Computed values

AuCu$_{6}$Si$_{2}$ [No. 12] / r²SCAN / bulk modulus B$_{0}$: 141 GPa
CdSb-type zinc monoantimonide / r²SCAN shifted to the HSE06 gap / computed optical absorption onset relative to E$_{g}$: 0.43 eV / energy at which direct absorption first reaches 10 per micrometre: 1.63 eV / direct absorption coefficient at 589 nm: 37 per μm / limiting efficiency of a 0.5-micrometre-thick solar cell based on the direct absorption spectrum: 14.9 %
S$_{2}$SiY$_{3}$ [No. 71] / r²SCAN / shear modulus G: 58.1 GPa / E: 142 GPa / lateral contraction ratio ν: 0.22 / mass per unit volume: 4.39 g cm⁻³ / bulk modulus (K): 84.2 GPa / A^U: 0.59
Li3TmBi2Se6 [C2/m] / r²SCAN / average electron effective mass: 0.43 m_e
F$_{4}$O$_{5}$Tc$_{2}$ [No. 14] / r²SCAN+rVV10 / average QTAIM atomic volume of Tc: 9.4 Å3 / average QTAIM atomic volume of O: 15.9 Å3 / average QTAIM atomic volume of F: 13.5 Å3
Co$_{8}$N [No. 225] / r²SCAN+SOC / spin magnetization: 1.71 T
Ge$_{4}$HfNi$_{4}$Sc$_{2}$ [No. 71] / r²SCAN / optical reflectivity R at 450 nm: 46 % / optical reflectivity R at 550 nm: 51 % / optical reflectivity R at 633 nm: 49 % / optical reflectivity R at 650 nm: 48 %
Au$_{2}$MgPt$_{5}$ [No. 139] / r²SCAN / optical reflectivity R at 450 nm: 64 % / optical reflectivity R at 550 nm: 67 % / optical reflectivity R at 633 nm: 69 % / optical reflectivity R at 650 nm: 69 %